At the r2SCAN+SOC level, a Mo_{W}[0] center in cubic Nb-W-Mo compound NbWMo2 [Fm-3m, no. 225] (32-atom simulation cell, with respect to the elemental phases) shows a defect formation energy of 0.05 eV.
At the AM05 level, a V_{Bi}[0] center (5-fold site) in tetragonal Ba2GeBi5 [I4mm, no. 107] (32-atom simulation cell, with respect to the elemental phases) shows a defect formation energy of 0.81 eV.
At the vdW-DF-C09 level, an In_{Au}[0] center (11-fold site) in trigonal Co-Pd-Au-In compound CoPdAu2In [P3m1, no. 156] (30-atom simulation cell, with respect to the elemental phases) (remark: doubtful: it includes the strain energy of another functional's geometry) shows a defect formation energy of -0.10 eV.
At the DFT-PBEsol level, a Te_{i}[0] center in rhombohedral Y8ZnTe4Se3 [R-3m, no. 166] (32-atom simulation cell, with respect to the elemental phases) (remark: doubtful) shows a defect formation energy of 0.75 eV.
According to DFT (r2SCAN), a V_{Te}[0] center in a sheet of germanium telluride (GeTe) (Te-rich limit, 32-atom supercell) has a defect formation energy of 2.26 eV.
According to hybrid DFT (HSE06), a V_{As}[0] center (next to 6 In) in trigonal indium aluminum arsenide In2AlAs3 [P-3m1, no. 164] (24-atom simulation cell, with respect to the elemental phases) (remark: doubtful: it includes the strain energy of another functional's geometry) has a defect formation energy of 0.06 eV.
At the PET-OMat-S (machine-learned potential) level, a V_{Ba}[0] center in hexagonal Ba-Sr-In-Ga compound Ba2Sr3InGa5 [P-6m2, no. 187] (33-atom simulation cell, with respect to the elemental phases) shows a defect formation energy of 0.99 eV.
According to DFT-PBEsol, a Sc_{Y}[0] center in orthorhombic Y2ScNiCu2Al3 [Amm2, no. 38] (36-atom simulation cell, with respect to the elemental phases) has a defect formation energy of -0.01 eV.
According to hybrid DFT (HSE06), a P_{Al}[0] center (next to 2 As and 2 P) in orthorhombic Al4PAs2Sb [Amm2, no. 38] (32-atom simulation cell, with respect to the elemental phases) (remark: doubtful: it includes the strain energy of another functional's geometry) has a defect formation energy of 3.29 eV.
At the DFT (r2SCAN) level, a V_{Ti}[0] center in cubic Ti-Rh-Cu-Al compound TiRhCuAl [F-43m, no. 216] (32-atom simulation cell, with respect to the elemental phases) shows a defect formation energy of 2.06 eV.
According to DFT (r2SCAN), a v_{Zr}[0] center in hexagonal Zr-V-Ir compound Zr2V3Ir [P6_3/mmc, no. 194] (36-atom simulation cell, with respect to the elemental phases) has a defect formation energy of 5.00 eV.
At the r2SCAN+rVV10 level, a neutral Ni vacancy in La2NiN2 [I4/mmm] (25-atom cell, from the pure elements) shows a defect formation energy of 1.41 eV.
According to hybrid DFT (HSE06), a V_{Mo}[0] center in orthorhombic tungsten molybdenum germanide WMoGe4 [Cmmm, no. 65] (36-atom simulation cell, with respect to the elemental phases) (remark: doubtful: it includes the strain energy of another functional's geometry) has a defect formation energy of 2.39 eV.
At the hybrid DFT (HSE06) level, a neutral Ga interstitial in Ga6NAs4Sb [Cm] (36-atom cell, from the pure elements) (remark: doubtful: it includes the strain energy of another functional's geometry) shows a defect formation energy of 0.66 eV.
At the r2SCAN+rVV10+SOC level, a V_{S}[0] center (site 2 of 2) in monoclinic Zn3SSeTe [Pm, no. 6] (24-atom simulation cell, with respect to the elemental phases) shows a defect formation energy of 4.10 eV.
According to hybrid DFT (HSE06), a neutral H interstitial in Ti10CuSb5 [C2] (32-atom cell, from the pure elements) (remark: doubtful: it includes the strain energy of another functional's geometry) has a defect formation energy of -0.41 eV.
According to r2SCAN+SOC, a Pt_{In}[0] center (3-fold site) in tetragonal Ba-Pt-In compound BaPtIn5 [P4/mmm, no. 123] (28-atom simulation cell, with respect to the elemental phases) has a defect formation energy of 0.59 eV.
According to DFT (LDA), a Cr_{Nb}[0] center in hexagonal niobium chromium silicide Nb2Cr3Si [P6_3/mmc, no. 194] (36-atom simulation cell, with respect to the elemental phases) (remark: doubtful: it includes the strain energy of another functional's geometry) has a defect formation energy of 1.67 eV.
According to PET-OMat-S (machine-learned potential), a V_{Cu}[0] center (8-fold site) in orthorhombic Sr-Cu compound Sr5Cu3 [Fmmm, no. 69] (Cu-rich limit, 32-atom supercell) has a defect formation energy of 0.25 eV.
According to DFT-PBEsol, a V_{Mo}[0] center in tetragonal Ti-Mo-Ni compound Ti4MoNi [P4/mmm, no. 123] (24-atom simulation cell, with respect to the elemental phases) has a defect formation energy of 1.50 eV.
According to DFT (r2SCAN), a Ge_{Zr}[0] center (site 1 of 2) in triclinic Zr2TiGeO8 [P1, no. 1] (36-atom simulation cell, with respect to the elemental phases) has a defect formation energy of 6.22 eV.
According to PET-MAD-S 1.6 (machine-learned potential), a V_{Ga}[0] center in orthorhombic Y-Cu-Ga compound YCu3Ga2 [Cmmm, no. 65] (36-atom simulation cell, with respect to the elemental phases) has a defect formation energy of 1.84 eV.
At the PET-OMat-S (machine-learned potential) level, an Al_{Cu}[0] center in tetragonal Ir-Cu-Al compound IrCu2Al3 [P4/mmm, no. 123] (24-atom simulation cell, with respect to the elemental phases) shows a defect formation energy of 1.18 eV.
At the DFT (r2SCAN) level, an Y_{Co}[0] center in monoclinic Y-Co-Ni compound YCo4Ni8 [C2/m, no. 12] (26-atom simulation cell, with respect to the elemental phases) shows a defect formation energy of 2.22 eV.